Simulation summary

At the r2SCAN+rVV10 level, AuFeZnSe3 in P2_1, No. 4 shows a volume per atom of 22.9 Å³ per atom.
At the r2SCAN+rVV10 level, PdTaY2S6 in Pnnm, No. 58 shows a volume per atom of 20.3 Å³ per atom.
According to DFT (r2SCAN), ordered Sr0.5Ca0.5SiF6 in R-3, No. 148 has a volume per atom of 13.7 Å³ per atom.
At the DFT (r2SCAN) level, RuAl2O6 in P321, No. 150 shows a volume per atom of 9.5 Å³ per atom.
According to DFT (r2SCAN), Al2Mn2O7 in P-1, No. 2 has a volume per atom of 9.0 Å³ per atom.
According to r2SCAN+rVV10, HfCrO5 in R-3m, No. 166 has a volume per atom of 14.7 Å³ per atom.
According to r2SCAN+U, ZnSn2VO6 in R3 has a volume per atom of 11.6 Å³ per atom.
At the DFT (r2SCAN) level, Sc3MoN5 in C2/m shows a volume per atom of 12.3 Å³ per atom.
According to DFT (r2SCAN), Hf2Ti3C4 in C2/m has a volume per atom of 12.3 Å³ per atom.
According to r2SCAN+rVV10, SnMgSe in P4/nmm, No. 129 has a volume per atom of 23.8 Å³ per atom.
At the r2SCAN+rVV10 level, Bi4In3ZnNa in P-43m, No. 215 shows a volume per atom of 33.3 Å³ per atom.
According to r2SCAN+U, PtNi2CuO5 in C2/m, No. 12 has a volume per atom of 10.5 Å³ per atom.